Relaxed structures from a DFT study of P substituting for Ru at the coincidence interface of RuAl(110) with Ti(0001)

They can include metastable forms and reference structures, such as a clean host or a free molecule. Learned potentials proposed many of the starting structures, and made any amorphous part.

A periodic cell (Al60PRu59Ti72), relaxed in r2SCAN with the first 38 atoms held:
192
Lattice="8.9482 4.2182 0 -2.9827 12.6547 0 -0.1492 -0.9537 22.2344" pbc="T T T"
Ti 2.856 1.254 19.24
Ti 2.778 13.701 19.25
Ti -0.05 1.439 19.283
Ti -1.22 3.969 19.327
Ti 4.975 8.47 19.323
Ti 6.72 10.925 19.283
Ti 3.974 11.203 19.319
Ti 5.659 13.474 19.33
Ti 6.041 5.853 19.366
Ti 3.259 6.085 19.406
Ti 0.498 6.358 19.377
Ti 2.273 8.807 19.404
Ti -0.477 9.043 19.405
Ti 7.348 3.346 19.546
Ti 4.458 3.516 19.536
Ti 1.592 3.727 19.467
Ti 1.17 11.446 19.471
Ti -1.696 11.624 19.53
Ru 5.856 7.551 21.419
Ru 5.816 11.782 21.43
Ru -0.094 3.385 21.458
Ru 2.894 3.369 21.535
Ru -0.136 7.584 21.454
Ru 2.866 7.565 21.456
Ru -0.166 11.747 21.544
Ru 2.815 11.728 21.479
Ru -0.139 -0.886 21.566
Ru 5.859 3.344 21.566
Al 1.38 1.241 21.705
Al 4.337 1.221 21.696
Al -1.605 5.46 21.748
Al 4.301 13.88 21.736
Al 4.407 5.44 21.793
Al 7.379 5.45 21.752
Al 1.424 5.458 21.792
Al -1.681 9.682 21.786
Al 1.304 9.677 21.804
Al 4.324 9.673 21.759
Ru 0.035 2.184 1.522
Ru 3.002 2.174 1.505
Al 1.519 4.289 1.51
Al 4.503 4.282 1.534
Al 7.48 4.282 1.546
Ru 0.022 6.394 1.537
Ru 6.012 6.4 1.544
Al -1.486 8.499 1.5
Al 1.505 8.503 1.507
Al 4.499 8.507 1.494
Al 7.491 8.51 1.489
Ru 5.983 10.611 1.53
Al -1.482 12.721 1.544
Al 1.495 12.717 1.52
Al 4.478 12.716 1.499
Ru 2.987 14.818 1.515
Ru 5.96 14.819 1.544
Ru 3.021 6.396 1.556
Ru -0.005 10.606 1.564
Ru 2.994 10.609 1.551
Ru 0.014 0.058 3.642
Al 4.483 2.162 3.646
Ru 0.021 4.277 3.616
Ru 3.005 4.275 3.62
Ru 5.988 4.272 3.632
Ru 0.008 8.49 3.623
Ru 2.998 8.494 3.616
Ru 5.987 8.5 3.606
Ru 0.009 12.703 3.638
Ru 2.986 12.707 3.62
Ru 5.974 12.707 3.618
Al 1.513 2.164 3.651
Al -1.474 6.384 3.657
Al 1.506 6.385 3.662
Al 4.513 6.386 3.65
Al 7.488 6.386 3.665
Al -1.489 10.597 3.684
Al 1.492 10.595 3.679
Al 4.479 10.601 3.659
Al 4.479 14.816 3.661
Al 1.526 4.276 5.711
Al 4.499 4.264 5.729
Al 7.471 4.274 5.748
Ru 3.03 6.384 5.729
Al -1.476 8.478 5.74
Al 1.495 8.473 5.735
Al 4.499 8.494 5.721
Al 7.464 8.493 5.716
Ru 5.964 10.601 5.744
Al -1.49 12.696 5.746
Al 1.486 12.692 5.731
Al 4.468 12.701 5.718
Ru 0.019 2.178 5.767
Ru 2.997 2.155 5.755
Ru 0.009 6.373 5.777
Ru 5.982 6.383 5.76
Ru 0.004 10.562 5.801
Ru 2.982 10.582 5.774
Ru 2.988 14.813 5.757
Ru 5.966 14.808 5.776
Al 1.51 2.14 7.845
Al 4.478 2.146 7.847
Ru 0.036 4.284 7.838
Al -1.538 6.371 7.837
Al 1.579 6.362 7.766
Ru 2.966 12.692 7.841
Ru 5.963 12.691 7.836
Ru -0.004 0.044 7.889
Ru 3.008 4.27 7.855
Ru 5.971 4.27 7.881
Al 4.5 6.374 7.871
Al 7.466 6.375 7.859
Ru 0.023 8.424 7.948
Ru 2.99 8.467 7.86
Ru 5.987 8.489 7.856
Al -1.494 10.572 7.896
Al 1.485 10.581 7.904
Al 4.467 10.588 7.858
Ru -0.014 12.678 7.868
Al 4.464 14.812 7.863
Al 1.601 4.16 9.84
Al 7.504 8.496 9.836
Al 4.427 12.751 9.826
Al 4.505 4.266 9.919
Al 7.446 4.277 9.932
Al 4.486 8.435 9.865
Al -1.628 8.467 9.867
Al 1.628 8.625 9.921
Al -1.523 12.696 9.906
Al 1.434 12.682 9.862
Ru 3 2.116 10.059
Ru 0.019 2.208 10.055
Ru 2.919 6.361 10.145
Ru 5.985 6.408 10.109
Ru 2.946 14.799 10.079
Ru 5.916 14.808 10.116
P 0.475 6.452 10.172
Ru -0.051 10.514 10.195
Ru 5.861 10.542 10.159
Ru 3.02 10.667 10.19
Ti 4.42 2.055 12.108
Ti 1.523 2.229 12.083
Ti 7.589 6.64 12.101
Ti 4.316 14.543 12.122
Ti 0.292 4.805 12.204
Ti 4.747 6.797 12.239
Ti -0.691 7.433 12.234
Ti 6.387 9.186 12.217
Ti -1.775 10.076 12.191
Ti 5.5 11.948 12.2
Ti 2.711 12.206 12.245
Ti 3.721 9.549 12.29
Ti 1.007 9.86 12.346
Ti -0.136 12.404 12.316
Ti -0.043 -0.066 12.375
Ti 6.005 4.341 12.392
Ti 3.115 4.53 12.357
Ti 2.018 7.148 12.362
Ti 2.904 1.358 14.519
Ti 0.082 1.568 14.534
Ti 6.732 10.89 14.533
Ti 5.598 13.526 14.512
Ti 2.781 13.775 14.52
Ti 1.694 3.863 14.606
Ti -1.091 4.087 14.555
Ti 6.226 5.996 14.569
Ti 3.401 6.175 14.637
Ti 0.562 6.409 14.599
Ti 5.034 8.504 14.611
Ti -0.557 9.014 14.565
Ti 3.938 11.153 14.571
Ti 1.147 11.428 14.626
Ti -1.664 11.618 14.622
Ti 7.404 3.418 14.659
Ti 4.55 3.644 14.656
Ti 2.255 8.778 14.652
Ti 4.35 1.978 16.979
Ti 1.479 2.206 16.991
Ti 7.601 6.64 16.987
Ti 4.81 6.879 17.032
Ti -0.77 7.41 16.998
Ti 6.492 9.277 17.007
Ti 3.696 9.53 17.013
Ti 0.893 9.765 17.048
Ti -1.905 9.971 17.027
Ti 5.355 11.87 16.967
Ti 2.532 12.072 17.02
Ti 4.222 14.409 16.999
Ti -0.119 -0.17 17.097
Ti 5.986 4.274 17.117
Ti 3.155 4.507 17.122
Ti 0.352 4.787 17.06
Ti 2.018 7.146 17.06
Ti -0.284 12.275 17.071

A periodic cell (Al60PRu59Ti72), relaxed in r2SCAN with the first 38 atoms held:
192
Lattice="8.9482 4.2182 0 -2.9827 12.6547 0 -0.1492 -0.9537 22.2344" pbc="T T T"
Ti 2.856 1.254 19.24
Ti 2.778 13.701 19.25
Ti -0.05 1.439 19.283
Ti -1.22 3.969 19.327
Ti 4.975 8.47 19.323
Ti 6.72 10.925 19.283
Ti 3.974 11.203 19.319
Ti 5.659 13.474 19.33
Ti 6.041 5.853 19.366
Ti 3.259 6.085 19.406
Ti 0.498 6.358 19.377
Ti 2.273 8.807 19.404
Ti -0.477 9.043 19.405
Ti 7.348 3.346 19.546
Ti 4.458 3.516 19.536
Ti 1.592 3.727 19.467
Ti 1.17 11.446 19.471
Ti -1.696 11.624 19.53
Ru 5.856 7.551 21.419
Ru 5.816 11.782 21.43
Ru -0.094 3.385 21.458
Ru 2.894 3.369 21.535
Ru -0.136 7.584 21.454
Ru 2.866 7.565 21.456
Ru -0.166 11.747 21.544
Ru 2.815 11.728 21.479
Ru -0.139 -0.886 21.566
Ru 5.859 3.344 21.566
Al 1.38 1.241 21.705
Al 4.337 1.221 21.696
Al -1.605 5.46 21.748
Al 4.301 13.88 21.736
Al 4.407 5.44 21.793
Al 7.379 5.45 21.752
Al 1.424 5.458 21.792
Al -1.681 9.682 21.786
Al 1.304 9.677 21.804
Al 4.324 9.673 21.759
Ru 0.038 2.197 1.514
Ru 3.007 2.187 1.499
Al 1.523 4.301 1.513
Al 4.508 4.294 1.537
Al 7.483 4.295 1.546
Ru 0.025 6.408 1.538
Ru 6.011 6.413 1.542
Al -1.483 8.511 1.503
Al 1.508 8.516 1.506
Al 4.506 8.519 1.494
Al 7.496 8.522 1.492
Ru 5.99 10.624 1.533
Al -1.481 12.733 1.54
Al 1.504 12.728 1.516
Al 4.487 12.726 1.498
Ru 2.994 14.83 1.511
Ru 5.964 14.831 1.541
Ru 3.021 6.41 1.556
Ru 0 10.62 1.564
Ru 3.001 10.622 1.554
Ru 0.02 0.074 3.638
Al 1.519 2.187 3.627
Al 4.51 2.185 3.623
Ru 0.033 4.304 3.619
Ru 3.01 4.297 3.626
Ru 5.993 4.296 3.634
Al 4.495 6.41 3.648
Al 7.498 6.41 3.64
Ru 0.017 8.511 3.623
Ru 3.005 8.52 3.613
Ru 5.998 8.522 3.608
Ru 0.019 12.727 3.627
Ru 3.005 12.725 3.62
Ru 5.984 12.732 3.624
Al -1.464 6.408 3.671
Al 1.514 6.409 3.671
Al -1.484 10.62 3.682
Al 1.504 10.62 3.678
Al 4.502 10.623 3.671
Al 4.49 14.839 3.664
Ru 0.031 2.192 5.739
Ru 3.038 2.19 5.698
Al 1.535 4.301 5.737
Al 4.505 4.303 5.746
Ru 5.97 6.413 5.708
Al -1.469 8.518 5.735
Al 1.511 8.514 5.728
Al 4.503 8.526 5.711
Al 7.5 8.52 5.718
Al -1.481 12.735 5.741
Al 1.508 12.727 5.721
Al 4.495 12.741 5.728
Al 7.475 4.303 5.76
Ru 0.032 6.391 5.791
Ru 3.011 6.412 5.766
Ru 0.015 10.623 5.787
Ru 3.004 10.625 5.773
Ru 5.995 10.631 5.78
Ru 3.005 14.85 5.76
Ru 5.982 14.867 5.793
Al 1.611 2.197 7.698
Al 7.411 6.417 7.711
Al 4.481 2.19 7.831
Al 4.517 6.42 7.846
Ru 3.021 8.52 7.839
Ru 6.024 8.523 7.829
Ru 2.975 12.738 7.836
Ru 0.07 4.226 7.912
Ru 3.032 4.306 7.894
Ru 5.988 4.309 7.915
Al -1.437 6.407 7.891
Al 1.529 6.407 7.891
Ru 0.028 8.517 7.872
Al -1.497 10.63 7.898
Al 1.511 10.618 7.896
Al 4.494 10.635 7.883
Ru -0.009 12.728 7.857
Ru 5.98 12.737 7.855
Al 4.49 14.858 7.875
Ru 0.006 0.182 7.971
P 0.079 2.18 9.786
Al 4.587 8.541 9.818
Al 7.523 8.578 9.842
Al 1.423 12.712 9.847
Al 4.424 12.734 9.828
Al 1.636 4.404 9.929
Al -1.495 8.501 9.864
Al 1.556 8.513 9.87
Al -1.468 12.631 9.922
Ru 2.892 2.175 10.029
Al 7.399 4.194 9.979
Al 4.509 4.315 9.969
Ru 6.117 6.461 10.044
Ru 3.107 6.505 10.121
Ru 2.91 14.782 10.072
Ru 0.073 6.384 10.22
Ru 0.009 10.57 10.196
Ru 3 10.628 10.178
Ru 5.988 10.638 10.158
Ru 5.934 14.804 10.161
Ti 1.43 2.218 12.032
Ti 7.631 6.569 12.01
Ti 4.351 2.043 12.051
Ti 4.737 6.723 12.093
Ti 4.26 14.481 12.144
Ti 6.401 9.135 12.215
Ti 3.642 9.394 12.225
Ti 5.388 11.846 12.238
Ti 2.622 12.134 12.217
Ti 0.241 4.824 12.345
Ti 1.933 7.023 12.311
Ti -0.822 7.338 12.343
Ti 0.933 9.774 12.325
Ti -1.832 10.032 12.279
Ti -0.195 12.386 12.296
Ti -0.065 -0.152 12.414
Ti 6.014 4.297 12.403
Ti 3.07 4.473 12.382
Ti 2.862 1.328 14.495
Ti 0.049 1.529 14.519
Ti 6.208 5.965 14.535
Ti 5.548 13.46 14.532
Ti 2.725 13.721 14.497
Ti 1.68 3.814 14.647
Ti -1.138 4.029 14.584
Ti 3.378 6.151 14.588
Ti 5.003 8.465 14.569
Ti 2.216 8.714 14.629
Ti -0.598 8.973 14.613
Ti 6.68 10.813 14.579
Ti 3.87 11.084 14.556
Ti 1.089 11.376 14.611
Ti 7.378 3.362 14.675
Ti 4.535 3.611 14.66
Ti 0.561 6.39 14.669
Ti -1.697 11.576 14.66
Ti 4.333 1.962 16.968
Ti 1.468 2.18 16.982
Ti 7.591 6.614 16.975
Ti 4.804 6.86 17.006
Ti -0.79 7.391 17.025
Ti 6.474 9.249 17.016
Ti 3.683 9.509 17.003
Ti 0.887 9.744 17.04
Ti -1.921 9.955 17.044
Ti 5.336 11.849 16.972
Ti 2.521 12.057 17.014
Ti 4.201 14.392 17.001
Ti -0.13 -0.184 17.108
Ti 5.974 4.264 17.12
Ti 3.143 4.499 17.12
Ti 0.334 4.761 17.09
Ti 2.017 7.134 17.065
Ti -0.288 12.261 17.068

A slab (Al60PRu59Ti72, net moment 18.2 μB), relaxed in r2SCAN with the first 38 atoms held:
192
Lattice="8.9482 4.2182 0 -2.9827 12.6547 0 0 0 32.91" pbc="T T F"
Ti -0.05 1.439 13.501
Ti 7.728 8.187 13.545
Ti 4.975 8.47 13.54
Ti 6.72 10.925 13.5
Ti 3.974 11.203 13.536
Ti 5.659 13.474 13.548
Ti 2.778 13.701 13.467
Ti -0.127 13.909 13.457
Ti 6.041 5.853 13.583
Ti 3.259 6.085 13.623
Ti 0.498 6.358 13.594
Ti 2.273 8.807 13.621
Ti -0.477 9.043 13.622
Ti 1.592 3.727 13.684
Ti 1.17 11.446 13.688
Ti -1.696 11.624 13.747
Ti 4.458 3.516 13.753
Ti 4.365 16.001 13.763
Ru 5.856 7.551 15.637
Ru 5.816 11.782 15.647
Ru -0.094 3.385 15.675
Ru -0.136 7.584 15.672
Ru 2.866 7.565 15.673
Ru 2.815 11.728 15.696
Ru 5.859 3.344 15.783
Ru 2.894 3.369 15.753
Ru -0.166 11.747 15.761
Ru 5.826 15.987 15.783
Al 1.38 1.241 15.922
Al 1.354 13.876 15.913
Al 4.407 5.44 16.011
Al 7.379 5.45 15.969
Al 1.424 5.458 16.01
Al -1.681 9.682 16.003
Al 1.304 9.677 16.021
Al 4.324 9.673 15.977
Al 7.343 9.678 15.965
Al 4.301 13.88 15.953
P 1.719 10.836 4.858
Ti -0.119 12.149 6.184
Ti 3.521 9.564 6.285
Ti 1.55 2.154 6.506
Ti 3.201 4.529 6.522
Ti 7.657 6.653 6.479
Ti 4.793 6.903 6.546
Ti -0.812 7.286 6.52
Ti 6.44 9.222 6.53
Ti 4.242 14.451 6.506
Ti 1.42 14.696 6.541
Ti 5.905 16.747 6.541
Ti 6.025 4.325 6.602
Ti 0.374 4.752 6.587
Ti 2.033 7.096 6.553
Ti -1.957 9.867 6.569
Ti 5.343 11.796 6.566
Ti 0.783 9.611 6.696
Ti 2.557 12.189 6.652
Ti -0.051 13.802 8.636
Ti 4.991 8.524 8.729
Ti -1.655 11.557 8.69
Ti 0.073 1.497 8.757
Ti 4.552 3.607 8.846
Ti 1.778 3.764 8.778
Ti 6.22 5.961 8.762
Ti 3.368 6.105 8.801
Ti 0.583 6.406 8.784
Ti 7.845 8.25 8.768
Ti 2.281 8.698 8.806
Ti 6.722 10.828 8.78
Ti 3.881 11.019 8.755
Ti 1.052 11.326 8.826
Ti 5.509 13.427 8.779
Ti 2.785 13.756 8.824
Ti 4.445 16.016 8.807
Ti -0.633 8.902 8.868
Ti 1.477 2.199 11.224
Ti 7.585 6.621 11.223
Ti 4.791 6.871 11.24
Ti -0.791 7.376 11.239
Ti 6.468 9.251 11.241
Ti 3.68 9.512 11.22
Ti 5.331 11.855 11.198
Ti 2.517 12.06 11.234
Ti -0.308 12.26 11.226
Ti 1.328 14.628 11.216
Ti 5.983 4.263 11.315
Ti 3.149 4.515 11.327
Ti 0.349 4.769 11.281
Ti 2.005 7.144 11.275
Ti 0.9 9.734 11.277
Ti -1.912 9.969 11.255
Ti 4.208 14.418 11.254
Ti 5.84 16.685 11.3
Al 7.34 7.562 17.946
Ru -0.113 1.238 17.973
Al 1.374 3.342 17.967
Al 4.355 3.336 17.993
Ru -0.124 5.447 17.988
Ru 2.874 5.449 18.009
Ru 5.861 5.451 18.001
Al -1.633 7.553 17.954
Al 1.363 7.557 17.961
Al 4.355 7.56 17.952
Ru -0.147 9.662 18.013
Ru 2.851 9.664 17.999
Ru 5.837 9.664 17.98
Al -1.626 11.775 17.993
Al 1.356 11.77 17.973
Al 4.331 11.768 17.951
Ru -0.127 13.886 17.958
Ru 2.839 13.873 17.965
Ru 5.812 13.874 17.991
Al 4.346 15.991 17.998
Al 1.373 1.229 20.094
Ru -0.125 3.337 20.077
Ru 2.855 3.34 20.091
Ru 5.839 3.331 20.096
Al 1.369 5.449 20.109
Al 4.355 5.447 20.118
Al 7.339 5.446 20.107
Ru -0.13 7.554 20.077
Ru 2.859 7.553 20.078
Ru 5.843 7.557 20.076
Al -1.636 9.66 20.108
Al 1.369 9.66 20.119
Al 4.339 9.661 20.112
Al 7.331 9.665 20.099
Ru -0.128 11.771 20.093
Ru 2.851 11.772 20.084
Ru 5.828 11.768 20.078
Al 1.361 13.882 20.095
Al 4.33 13.878 20.102
Ru 5.837 15.991 20.09
Ru -0.124 1.228 22.209
Al 1.364 3.336 22.189
Al 4.346 3.337 22.195
Ru -0.122 5.446 22.207
Ru 2.855 5.446 22.221
Ru 5.837 5.448 22.214
Al -1.623 7.555 22.184
Al 1.37 7.56 22.194
Al 4.341 7.559 22.194
Al 7.333 7.554 22.185
Ru -0.133 9.664 22.203
Ru 2.855 9.662 22.242
Ru 5.841 9.662 22.201
Al -1.623 11.773 22.193
Al 1.373 11.767 22.201
Al 4.337 11.766 22.198
Ru -0.124 13.881 22.21
Ru 2.852 13.883 22.217
Ru 5.827 13.881 22.208
Al 4.345 15.992 22.195
Al 1.367 1.229 24.307
Ru -0.129 3.331 24.289
Ru 2.851 3.338 24.291
Ru 5.841 3.336 24.291
Al 1.347 5.44 24.329
Al 4.355 5.439 24.326
Al 7.328 5.444 24.308
Ru -0.13 7.559 24.282
Ru 2.853 7.562 24.348
Ru 5.838 7.556 24.282
Al -1.626 9.664 24.296
Al 1.343 9.664 24.301
Al 4.366 9.661 24.3
Al 7.333 9.662 24.296
Ru -0.128 11.771 24.286
Ru 5.836 11.765 24.284
Al 1.355 13.889 24.324
Al 4.361 13.887 24.327
Ru 5.839 15.997 24.293
Ru 2.856 11.764 24.352
Ru -0.127 1.227 26.403
Al 4.346 3.336 26.385
Al 1.351 3.353 26.383
Ru -0.174 5.42 26.417
Ru 5.857 5.411 26.415
Ru 2.847 5.454 26.41
Al 1.291 7.491 26.36
Al 4.408 7.487 26.361
Al 7.321 7.515 26.371
Al -1.62 7.555 26.362
Ru -0.15 9.67 26.377
Ru 5.859 9.654 26.377
Al -1.611 11.81 26.375
Al 1.302 11.838 26.365
Al 4.418 11.836 26.364
Ru -0.146 13.915 26.413
Ru 2.861 13.871 26.409
Ru 5.881 13.906 26.417
Al 4.358 15.973 26.385

A slab (Al60PRu59Ti72, net moment 20.3 μB), relaxed in r2SCAN with the first 38 atoms held:
192
Lattice="8.9482 4.2182 0 -2.9827 12.6547 0 0 0 32.91" pbc="T T F"
Ti -0.05 1.439 13.501
Ti 7.728 8.187 13.545
Ti 4.975 8.47 13.54
Ti 6.72 10.925 13.5
Ti 3.974 11.203 13.536
Ti 5.659 13.474 13.548
Ti 2.778 13.701 13.467
Ti -0.127 13.909 13.457
Ti 6.041 5.853 13.583
Ti 3.259 6.085 13.623
Ti 0.498 6.358 13.594
Ti 2.273 8.807 13.621
Ti -0.477 9.043 13.622
Ti 1.592 3.727 13.684
Ti 1.17 11.446 13.688
Ti -1.696 11.624 13.747
Ti 4.458 3.516 13.753
Ti 4.365 16.001 13.763
Ru 5.856 7.551 15.637
Ru 5.816 11.782 15.647
Ru -0.094 3.385 15.675
Ru -0.136 7.584 15.672
Ru 2.866 7.565 15.673
Ru 2.815 11.728 15.696
Ru 5.859 3.344 15.783
Ru 2.894 3.369 15.753
Ru -0.166 11.747 15.761
Ru 5.826 15.987 15.783
Al 1.38 1.241 15.922
Al 1.354 13.876 15.913
Al 4.407 5.44 16.011
Al 7.379 5.45 15.969
Al 1.424 5.458 16.01
Al -1.681 9.682 16.003
Al 1.304 9.677 16.021
Al 4.324 9.673 15.977
Al 7.343 9.678 15.965
Al 4.301 13.88 15.953
Ti 1.513 2.212 6.514
Ti 7.642 6.65 6.512
Ti 4.827 6.88 6.53
Ti 2.02 7.125 6.536
Ti -0.789 7.366 6.516
Ti 6.49 9.222 6.527
Ti 3.679 9.454 6.525
Ti 0.878 9.701 6.537
Ti -1.933 9.941 6.522
Ti 5.334 11.819 6.499
Ti 2.506 12.051 6.51
Ti -0.31 12.277 6.541
Ti 4.185 14.399 6.515
Ti 1.353 14.638 6.521
Ti 5.996 4.295 6.556
Ti 3.18 4.541 6.561
Ti 0.363 4.778 6.55
Ti 5.827 16.715 6.557
Ti 6.705 10.843 8.742
Ti 3.885 11.077 8.738
Ti 5.562 13.432 8.745
Ti 2.742 13.663 8.74
Ti 0.075 1.47 8.754
Ti 4.548 3.584 8.815
Ti 1.736 3.804 8.802
Ti 6.201 5.918 8.766
Ti 3.377 6.155 8.787
Ti 0.569 6.39 8.778
Ti 7.864 8.251 8.779
Ti 5.049 8.491 8.782
Ti 2.235 8.729 8.796
Ti -0.576 8.97 8.778
Ti 1.07 11.312 8.781
Ti -1.748 11.539 8.808
Ti -0.088 13.894 8.751
Ti 4.377 15.999 8.816
Ti 1.462 2.199 11.226
Ti 7.578 6.622 11.224
Ti 4.793 6.87 11.242
Ti -0.789 7.392 11.222
Ti 6.478 9.264 11.24
Ti 3.677 9.512 11.231
Ti 5.325 11.849 11.19
Ti 2.501 12.054 11.225
Ti 4.211 14.399 11.232
Ti 1.351 14.634 11.218
Ti 5.974 4.261 11.32
Ti 3.151 4.508 11.322
Ti 0.347 4.778 11.287
Ti 2.004 7.14 11.266
Ti 0.887 9.742 11.263
Ti -1.914 9.947 11.253
Ti -0.304 12.254 11.272
Ti 5.827 16.686 11.301
Al 4.355 7.56 17.95
Al 7.341 7.562 17.947
Al 4.332 11.77 17.949
Ru -0.113 1.239 17.974
Al 1.374 3.342 17.97
Al 4.355 3.337 17.995
Ru -0.122 5.447 17.987
Ru 2.873 5.448 18.012
Ru 5.861 5.453 18.001
Al -1.633 7.554 17.953
Al 1.362 7.557 17.959
Ru -0.149 9.663 18.011
Ru 2.851 9.664 17.994
Ru 5.839 9.665 17.979
Al -1.627 11.777 17.993
Al 1.357 11.772 17.97
Ru -0.126 13.885 17.958
Ru 2.84 13.876 17.966
Ru 5.811 13.876 17.99
Al 4.346 15.993 18.001
Al 1.376 1.23 20.096
Ru -0.125 3.336 20.081
Ru 2.855 3.339 20.093
Ru 5.84 3.334 20.097
Al 1.362 5.447 20.121
Al 4.353 5.446 20.123
Al 7.335 5.447 20.109
Ru 2.856 7.549 20.075
Ru -0.131 7.555 20.076
Ru 5.842 7.557 20.073
Al -1.647 9.662 20.102
Al 1.368 9.662 20.105
Al 4.341 9.662 20.099
Al 7.342 9.665 20.093
Ru -0.126 11.774 20.09
Ru 2.854 11.778 20.081
Ru 5.829 11.77 20.077
Al 1.364 13.885 20.1
Al 4.336 13.883 20.113
Ru 5.838 15.995 20.094
Ru -0.124 1.23 22.207
Al 1.364 3.34 22.194
Al 4.346 3.339 22.2
Ru -0.133 5.444 22.23
Ru 5.833 5.448 22.221
Ru 2.85 5.456 22.235
Al 7.325 7.55 22.188
Al -1.623 7.557 22.192
Al 1.367 7.556 22.191
Al 4.338 7.556 22.189
Ru -0.151 9.667 22.179
Ru 2.856 9.664 22.207
Ru 5.859 9.662 22.178
Al -1.615 11.78 22.196
Al 1.377 11.774 22.196
Al 4.342 11.774 22.196
Ru -0.119 13.884 22.215
Ru 2.858 13.876 22.23
Ru 5.838 13.886 22.23
Al 4.346 15.992 22.199
Al 1.29 9.664 24.195
Al 4.42 9.666 24.196
Al 1.359 1.232 24.302
Ru -0.141 3.34 24.287
Ru 2.85 3.331 24.294
Ru 5.844 3.347 24.296
Al 1.359 5.445 24.35
Al 4.325 5.446 24.334
Al 7.336 5.446 24.303
Ru -0.123 7.549 24.295
Ru 5.817 7.548 24.297
Al -1.581 9.666 24.341
Al 7.288 9.665 24.342
Ru -0.107 11.783 24.299
Ru 5.831 11.781 24.298
Al 1.386 13.886 24.332
Al 4.349 13.886 24.348
Ru 5.852 15.993 24.29
Ru 2.848 7.626 24.366
Ru 2.861 11.704 24.369
P 2.855 9.664 26.229
Ru -0.126 1.229 26.399
Al 4.346 3.339 26.401
Al 1.312 3.357 26.389
Ru -0.231 5.413 26.425
Ru 2.837 5.403 26.437
Ru 5.876 5.392 26.407
Al 1.303 7.406 26.39
Al 4.383 7.407 26.391
Al 7.277 7.545 26.376
Al -1.619 7.557 26.375
Ru 0.067 9.668 26.418
Ru 5.643 9.662 26.419
Al -1.566 11.784 26.38
Al 1.328 11.924 26.393
Al 4.407 11.925 26.394
Ru -0.165 13.939 26.405
Ru 2.872 13.928 26.436
Ru 5.939 13.918 26.424
Al 4.398 15.974 26.392
